DFT results

At the PBEsol on HSE06 geometries level, the Ge–C complex (Ge_Al–C_N) in w-AlN (charge -1, spin 1/2, about Cs symmetry, nucleus: Al with 4 N at 1.85 to 1.91 Å, 3.16 Å from the atom with the most spin, mean of 2 alike) (remark: this charge is never the stable one; rough, as it's sensitive to the k-mesh; the isotropic part lacks core polarization) shows an isotropic ²⁷Al hyperfine coupling a of 15.5 MHz and an axial ²⁷Al hyperfine coupling b (A∥ = a + 2b) of 0.99 MHz.
At the r²SCAN on HSE06 geometries level, Hf on Al's site next to a vacancy of O in α-Al2O3 (space group R-3c) (charge -2, spin 1/2, about C1 symmetry, nucleus: Al with 6 O at 1.79 to 2.00 Å, 3.0 Å from the atom with the most spin) (remark: the isotropic part lacks core polarization) shows an isotropic ²⁷Al hyperfine coupling a of 25.7 MHz and an axial ²⁷Al hyperfine coupling b (A∥ = a + 2b) of 0.90 MHz.